Within r²SCAN molecular dynamics, the recoil ejection of Al from the surface of initially clean Al(110) with 2.2 O atoms added per nm² (single MD trajectory, 8.335 eV outward normal recoil of Al (6 Al-Al, 2 Al-O surface bonds, depth 1.29 Å below the top atom), cell area 0.90 nm², 0 K) is found to have a height of the Al atom above its initial position at 71.41 fs of 3.57 Å, a height of the Al atom above its initial position at 83.03 fs of 4.02 Å, a height of the Al atom above its initial position at 99.32 fs of 4.54 Å, a height of the Al atom above its initial position at 119.92 fs of 5.02 Å and a height of the Al atom above its initial position at 149.8 fs of 5.54 Å.